Computed values

Sc3Rh4In [Im-3m, no. 229] by r2SCAN, with independent particles → optical constant k of the film at 365 nm 1.72, optical constant n of the film at a wavelength of 365 nm 3.15
TiW3Re4 [Im-3m, no. 229] by r2SCAN, with independent particles → optical constant k of the film at 365 nm 3.20, optical constant n of the film at a wavelength of 365 nm 3.65
SrGe3Si4 [Cm, no. 8] by r2SCAN, with independent particles → optical constant k of the film at 365 nm 3.55, optical constant n of the film at a wavelength of 365 nm 3.64
CoVO4 [P2/c, no. 13] by r2SCAN+U with the gap of HSE06, with independent particles → optical constant k of the film at 365 nm 1.40, optical constant n of the film at a wavelength of 365 nm 3.50
ScIr3B [P-6m2, no. 187] by r2SCAN, with independent particles → optical constant k of the film at 365 nm 2.75, optical constant n of the film at a wavelength of 365 nm 2.40
ScHfPt2SnBi [P-4m2, no. 115] by r2SCAN with the gap of HSE06, with independent particles → optical constant k of the film at 365 nm 2.80, optical constant n of the film at a wavelength of 365 nm 3.48
stibiotantalite (TaSbO4) by r2SCAN with the gap of HSE06, with independent particles → optical constant k of the film at 365 nm 0.00, optical constant n of the film at a wavelength of 365 nm 2.48
Sr2AuSi3 [Fddd, no. 70] by r2SCAN, with independent particles → optical constant k of the film at 365 nm 2.28, optical constant n of the film at a wavelength of 365 nm 2.86
SrBi6S4 [R-3m, no. 166] by r2SCAN, with independent particles → optical constant k of the film at 365 nm 2.72, optical constant n of the film at a wavelength of 365 nm 3.71
rhodium vanadate [Cc, no. 9] by r2SCAN+U with the gap of HSE06, with independent particles → optical constant k of the film at 365 nm 1.88, optical constant n of the film at a wavelength of 365 nm 2.82
Bi2MgSnS5 [P3m1, no. 156] by r2SCAN with the gap of HSE06, with independent particles → optical constant k of the film at 365 nm 2.10, optical constant n of the film at a wavelength of 365 nm 4.33
Mo3ReC4 [P-6m2, no. 187] by r2SCAN, with independent particles → optical constant k of the film at 365 nm 2.91, optical constant n of the film at a wavelength of 365 nm 3.89